InCu$_{2}$GeTe$_{4}$ in I-42m, no. 121
functional: r²SCAN+rVV10
reflectivity for light of wavelength 450 nm: 36 %
reflectivity for light of wavelength 550 nm: 32 %
reflectivity for light of wavelength 633 nm: 33 %
reflectivity for light of wavelength 650 nm: 32 %

intermetallic Ca$_{3}$Au$_{3}$Sn$_{2}$ in Cmcm, no. 63
functional: r²SCAN
reflectivity for light of wavelength 450 nm: 51 %
reflectivity for light of wavelength 550 nm: 57 %
reflectivity for light of wavelength 633 nm: 57 %
reflectivity for light of wavelength 650 nm: 57 %

intermetallic Y$_{2}$CuAu$_{3}$ in P4mm, no. 99
functional: r²SCAN
reflectivity for light of wavelength 450 nm: 45 %
reflectivity for light of wavelength 550 nm: 50 %
reflectivity for light of wavelength 633 nm: 56 %
reflectivity for light of wavelength 650 nm: 56 %

intermetallic Hf$_{7}$Co$_{2}$Bi$_{2}$ in Imm2, no. 44
functional: r²SCAN
reflectivity for light of wavelength 450 nm: 49 %
reflectivity for light of wavelength 550 nm: 47 %
reflectivity for light of wavelength 633 nm: 49 %
reflectivity for light of wavelength 650 nm: 50 %

Sr2Au4In3 in Cmce
functional: r²SCAN
reflectivity for light of wavelength 450 nm: 72 %
reflectivity for light of wavelength 550 nm: 75 %
reflectivity for light of wavelength 633 nm: 76 %
reflectivity for light of wavelength 650 nm: 76 %

Nb2Rh3Ir3 in Pmmm
functional: r²SCAN
reflectivity for light of wavelength 450 nm: 67 %
reflectivity for light of wavelength 550 nm: 62 %
reflectivity for light of wavelength 633 nm: 65 %
reflectivity for light of wavelength 650 nm: 65 %

Ti4ZnC2Bi in P-6m2
functional: r²SCAN
reflectivity for light of wavelength 450 nm: 45 %
reflectivity for light of wavelength 550 nm: 49 %
reflectivity for light of wavelength 633 nm: 52 %
reflectivity for light of wavelength 650 nm: 53 %

intermetallic NbCoAl$_{2}$ in P4/mmm, no. 123
functional: r²SCAN
reflectivity for light of wavelength 450 nm: 48 %
reflectivity for light of wavelength 550 nm: 49 %
reflectivity for light of wavelength 633 nm: 49 %
reflectivity for light of wavelength 650 nm: 49 %

NiPdSi2 in P21/m
functional: r²SCAN
reflectivity for light of wavelength 450 nm: 49 %
reflectivity for light of wavelength 550 nm: 48 %
reflectivity for light of wavelength 633 nm: 48 %
reflectivity for light of wavelength 650 nm: 48 %

intermetallic Sc$_{5}$Ni$_{2}$Pd in I4/mcm, no. 140
functional: r²SCAN
reflectivity for light of wavelength 450 nm: 48 %
reflectivity for light of wavelength 550 nm: 50 %
reflectivity for light of wavelength 633 nm: 54 %
reflectivity for light of wavelength 650 nm: 54 %

CuTi2Se4 in Fd-3m
functional: r²SCAN
reflectivity for light of wavelength 450 nm: 28 %
reflectivity for light of wavelength 550 nm: 41 %
reflectivity for light of wavelength 633 nm: 37 %
reflectivity for light of wavelength 650 nm: 36 %

FrInPb in P4/nmm
functional: r²SCAN
reflectivity for light of wavelength 450 nm: 48 %
reflectivity for light of wavelength 550 nm: 47 %
reflectivity for light of wavelength 633 nm: 47 %
reflectivity for light of wavelength 650 nm: 48 %

Tm3PbC in Pm-3m
functional: r²SCAN
reflectivity for light of wavelength 450 nm: 41 %
reflectivity for light of wavelength 550 nm: 47 %
reflectivity for light of wavelength 633 nm: 46 %
reflectivity for light of wavelength 650 nm: 46 %

Sc3Pd12Sn in P4/mmm
functional: r²SCAN
reflectivity for light of wavelength 450 nm: 67 %
reflectivity for light of wavelength 550 nm: 58 %
reflectivity for light of wavelength 633 nm: 52 %
reflectivity for light of wavelength 650 nm: 52 %

Hf$_{2}$Al$_{3}$C$_{4}$ (hafnium aluminum carbide) in P6$_{3}$/mmc, no. 194
functional: r²SCAN
reflectivity for light of wavelength 450 nm: 37 %
reflectivity for light of wavelength 550 nm: 34 %
reflectivity for light of wavelength 633 nm: 32 %
reflectivity for light of wavelength 650 nm: 31 %

Ir$_{3}$Se$_{8}$ (iridium selenide) in R-3, no. 148
functional: r²SCAN
reflectivity for light of wavelength 450 nm: 45 %
reflectivity for light of wavelength 550 nm: 46 %
reflectivity for light of wavelength 633 nm: 43 %
reflectivity for light of wavelength 650 nm: 42 %